crystal & space group & system & functional & result \\
\hline
CuGdOSe & #129 & gadolinium-155 Mössbauer spectra & r²SCAN & isomer shift against a source in SmPd3 (Gd) 0.53 mm/s; quadrupole coupling (Gd) 5.98 mm/s; field gradient Vzz (Gd) 13.6 ×10²¹ V/m²; field gradient's asymmetry (Gd) 0.00 \\
C10H7BF2N2O2 & #2 & - & r2SCAN+rVV10 & electrons per atom (filled shells, O 2p) 4.3; band centre from the valence band top (filled shells, O 2p) -5.27 eV; electrons per atom (filled shells, N 2p) 3.5; band centre from the valence band top (filled shells, N 2p) -4.75 eV; electrons per atom (filled shells, F 2p) 5.5; band centre from the valence band top (filled shells, F 2p) -4.90 eV \\